Calculated properties

Formula; Symmetry; Case; Theory; Remark; Result
splitting of chemisorbed CH3F into adsorbed CH3 and a fluorine adatom on Si-terminated WSi2(112) with the tetragonal structure; -; -; harmonic transition-state theory on r²SCAN+rVV10//rev-vdW-DF2; the same calculation in rev-vdW-DF2 missed its lab check on barriers; "decadic logarithm of the forward rate coefficient in s⁻¹ at 200 °C 8.0; decadic logarithm of the forward rate coefficient in s⁻¹ at 300 °C 8.7; decadic logarithm of the forward rate coefficient in s⁻¹ at 400 °C 9.2; log10 of the site-normalized backward rate constant in s⁻¹ at unit coverages, 300 °C -20.0; log10 of the probability of reaction per surface impingement from the gas at 300 °C -3.6"
Al(C2H5)2F(ads) on RuAl(100) with Al termination; -; -; RPBE//rev-vdW-DF2; the same calculation in rev-vdW-DF2 missed its lab check on binding energies; "harmonic Gibbs free energy of adsorption at 10 Pa and 200 °C 0.46 eV; harmonic Gibbs free energy of adsorption at 10 Pa and 300 °C 0.76 eV; harmonic Gibbs free energy of adsorption at 10 Pa and 400 °C 1.05 eV"
PdSn3; Cmce; r2SCAN structure, axes b < c < a; r²SCAN + Boltzmann transport with a constant mean free path; not checked against measurements; "transverse orbital magnetoresistance Δρ/ρ at Bλ = 100 T nm (averaged over three axes) 5.2 %; transverse orbital magnetoresistance Δρ/ρ at Bλ = 1000 T nm (averaged over three axes) 86 %; orbital LMR at B × MFP = 100 T nm (mean of three axes) 2.7 %; orbital LMR at B × MFP = 1000 T nm (mean of three axes) 30 %"
Ru(0001)-(2×2) with 0.25 ML of O in hcp sites; -; "surface Ru atom (bonded to O and 9 Ru, and to Cl of the adsorbate; 1.1 Å below the adsorbate-free surface's top heavy atom; one of 3 alike) beside reacted ClF3 (split into Cl (on Ru) and 3 × F (on Ru)), θ = 0.99 nm⁻²"; r²SCAN+rVV10; other products may be lower; "Ru–O bond length 2.01 Å; Ru-Ru bond length (min) 2.58 Å; longest Ru–Ru bond length 2.84 Å; distance from surface Ru to the bonded Cl atom of the adsorbate 2.44 Å"
amorphous phase of In-Ga-Zn-O with 1:1:4 cation stoichiometry; -; "Zn atom (bonded to 5 O; to 4 O without the defect; 2.43 Å from the defect) at interstitial H (charge +1; as a hydroxyl; nearest metals Zn at 2.3 Å, Zn at 2.4 Å, Zn at 2.4 Å, Zn at 2.6 Å and Zn at 2.7 Å)"; HSE06 on r²SCAN geometries; "such values missed their lab check; a learned potential made the glass; includes a lasting rearrangement of the glass"; QCC C_Q for Zn-67 -13.0 MHz
aqueous cleavage of the Ge-O bond of GeH2(GeH3)-OH (a cluster model of germanium) by HF2⁻; -; 3 added explicit waters, c(etchant) = 1 mol/L, along the associative path; PBE0-D3(BJ)/SMD//B3LYP-D4; "this method missed its lab check; the change with temperature is unreliable; rough, as its top isn't a saddle"; common logarithm of the transition-state theory (TST) rate per bond per second in 1 molar etchant at 80 °C 3.0
amorphous HfO2 with 6.7 OH/nm²; -; "tetrakis(dimethylamido)hafnium adsorbed on a full inhibitor layer of benzenethiol (bound by PhSH + OH* → C6H5S* + H2O; 4.2 per nm²), less one molecule per cell,, 1.19 nm² periodic slab, gas held at 10 Pa"; transition-state theory on r²SCAN+rVV10; "not checked against measurements; one patch of a glass that a learned potential made; with estimated vibrations"; log10(equilibrium coverage) of the molecularly adsorbed species at 250 °C, as a fraction of sites and with reactions neglected -7.5
gaseous GaMe2(tBu); -; name: (tert-butyl)dimethylgallium; ωB97M-V without VV10//ωB97X-D3(BJ); not checked against measurements; α_iso (static, electronic) 15.8 Å³
Ir; Fm-3m; free-standing 1.16 nm thick (100) film, 6 atomic layers, with 6.7 O atoms/nm² adsorbed in an ordered layer on the top face, 300 K, current along [001]; PBEsol + non-self-consistent spin-orbit coupling on rescaled r²SCAN geometries; not checked against measurements; "ballistic conductance per width G/W at -0.2 eV relative to the Fermi level 18.4 G₀/nm; ballistic conductance per width G/W at -0.1 eV relative to the Fermi level 17.9 G₀/nm; ballistic conductance per width G/W at +0.1 eV relative to the Fermi level 17.6 G₀/nm; ballistic conductance per width G/W at +0.2 eV relative to the Fermi level 18.3 G₀/nm"
adlayer of atomic Si on Si-terminated ZrSi2(021) (axes c < a < b); -; supercell area of 0.92 nm²; r²SCAN+rVV10//rev-vdW-DF2; not checked against measurements; "average formation energy per adsorbed species at 1.1 per square nanometre, relative to SiH4 and H2 in the gas phase -0.41 eV; average formation energy per adsorbed species at 6.6 per square nanometre, relative to SiH4 and H2 in the gas phase -0.35 eV; average formation energy per adsorbed species at 10.9 per square nanometre, relative to SiH4 and H2 in the gas phase -0.18 eV; average formation energy per adsorbed species at 15.3 per square nanometre, relative to SiH4 and H2 in the gas phase -0.12 eV; average formation energy per adsorbed species at 16.4 per square nanometre, relative to SiH4 and H2 in the gas phase -0.13 eV; average formation energy per adsorbed species at 17.5 per square nanometre, relative to SiH4 and H2 in the gas phase 0.02 eV"
OH⁻-induced splitting of Si(OH)3-OSi(OH)3 (SiO2 model cluster) at its Si–O bond under aqueous conditions; -; 1 further explicit water, etchant at 1 mol/L, associative path; DLPNO-CCSD(T)/CBS//B3LYP-D4 plus ωB97M-V/SMD solvation; "this method missed its lab check; with so few waters the separated reactants lie too high, so the etchant seems too reactive"; "complexation free energy at 25 °C (reactant complex minus separated reactants) -52.3 kJ mol⁻¹; free energy of the Si–O bond-forming transition state TS1 relative to the isolated reactants at 25 °C 2.7 kJ mol⁻¹; ΔG(INT) vs. separated reactants (adduct, 25 °C) -33.1 kJ mol⁻¹; G_rel(TS2) at 25 °C (Si–O bond rupture, isolated reactants = 0) -12.5 kJ mol⁻¹; relative free energy of the product complex (PC) at 25 °C, with the sum of the isolated reactants set to zero -40.1 kJ mol⁻¹"
antipolar orthorhombic Pbca ZrO2 with a calcium cation fraction of 3.12% and a compensating oxygen-vacancy concentration of 1.56% of O sites; -; Zr31CaO63 SQS supercell, one configuration, matched to the polar phase's (111) plane at -2% biaxial strain, own lowest-energy orientation; LDA; not checked against measurements; computed electronic band gap (counting any defect levels) 3.6 eV
Mg2Ir5ZnB2; P4/mbm; r2SCAN structure; r²SCAN + Boltzmann transport with a constant mean free path; not checked against measurements; "transverse orbital magnetoresistance Δρ/ρ at Bλ = 100 T nm (averaged over three axes) 5.4 %; transverse orbital magnetoresistance Δρ/ρ at Bλ = 1000 T nm (averaged over three axes) 130 %; orbital LMR at B × MFP = 100 T nm (mean of three axes) 4.4 %; orbital LMR at B × MFP = 1000 T nm (mean of three axes) 75 %"
the reaction C2H2* → 2 CH* on W(110); -; -; optB88-vdW//rev-vdW-DF2; the same calculation in rev-vdW-DF2 missed its lab check; "activation energy from the adsorbed reactant 1.08 eV; energy of the activated complex relative to the reactant in the gas phase -3.24 eV"
one Na atom on free-standing pristine graphene sheet under 6% biaxial tension; -; adsorption minimum, periodically repeated 72-atom sheet; r²SCAN+rVV10; -; adatom-side work function 3.19 eV
OH-covered Cu2O(100) (5.6 bridging OH per nm²), a model for native Cu oxide; -; "tetrakis(dimethylamido)hafnium adsorbed on a full inhibitor layer of ethanol (bound by EtOH + OH* → C2H5O* + H2O; 5.6 per nm²), less one molecule per cell,, surface cell area 1.43 nm²"; transition-state theory on HSE06-D3(BJ)//r²SCAN+rVV10; "not checked against measurements; with estimated vibrations"; base-10 logarithm of the rate constant for desorption of the intact molecule in s⁻¹ at 150 °C 11.8